r2SCAN+rVV10 predicts that the band of the symmetric Hf-C stretch of CH bonded to two C and Hf (mixed with the skeletal bend at N bonded to two C and Hf; skeletal bend at HfH bonded to five C, N and O; 2 modes per cell) at the reacting site after the step O-Hf(C5H5)(NMe2)2* → O-HfH(C5H5)(NMe2)* + MeN=CH2 (earlier: HfCp(NMe2)3 binds at O-H and loses NMe2 as HNMe2) on α-cristobalite SiO2(101) with 4.9 single silanols per nm² (1.6 nm² cell) (remark: such values missed their lab check in r2SCAN+rVV10; the product may have lower forms; less sure, as it couples to atoms that were held) has a harmonic wavenumber of the band's lowest mode of 302 cm-1 and a harmonic wavenumber of the band's highest mode of 312 cm-1.
r2SCAN+rVV10 predicts that the band of the twist of CH2 bonded to C and N (mixed with the wag of CH2 bonded to C and N; 4 modes per cell) at the reacting site after the step Hf(NEtMe)4 → Hf(NEtMe)3* + NEtMe* on bare p(2x2) Si(100) slab with buckled Si–Si dimers (A_cell = 1.2 nm²) (remark: the product may have lower forms) has a harmonic wavenumber of the band's lowest mode of 1323 cm-1 and a harmonic wavenumber of the band's highest mode of 1334 cm-1.
r2SCAN+rVV10 predicts that the band of the rock of NH2 bonded to Si (5 modes per cell) at the reacting site before the step N-H* + Hf(NMe2)4 → N-Hf(NMe2)3* + HNMe2 on β-Si3N4(0001) with 6.0 NH2 and 6.0 NH per nm² (1.5 nm² cell) (remark: such values missed their lab check in r2SCAN+rVV10) has a harmonic wavenumber of the band's lowest mode of 852 cm-1, a harmonic wavenumber of the band's highest mode of 909 cm-1, a harmonic wavenumber (as seen by a field normal to the surface) of 873 cm-1 and a harmonic wavenumber (as seen by a field parallel to the surface) of 868 cm-1.
r2SCAN+rVV10 gives the band of the bend of GeH bonded to three Ge (6 modes per cell) at the reacting site before the step O-H* + HfCl4 → O-HfCl3* + HCl on germanium (100)-(2×1) surface with one OH group and one hydrogen atom per dimer and the groups lined up on one side of the row (A_cell = 1.3 nm²) a harmonic wavenumber of the band's lowest mode of 529 cm-1 and a harmonic wavenumber of the band's highest mode of 557 cm-1.
r2SCAN+rVV10 predicts that the band of the antisymmetric deformation of CH3 bonded to Si (mixed with the antisymmetric deformation of CH3 bonded to N; 4 modes per cell) at the reacting site after the step O-H* + SiMe2(NMe2)2 → O-SiMe2(NMe2)* + HNMe2 on hydroxyl-terminated α-Al2O3(0001) (15.3 μ-OH/nm²) (A_cell = 1.4 nm²) (remark: such values missed their lab check in r2SCAN+rVV10; the product may have lower forms) has a harmonic wavenumber of the band's lowest mode of 1445 cm-1 and a harmonic wavenumber of the band's highest mode of 1475 cm-1.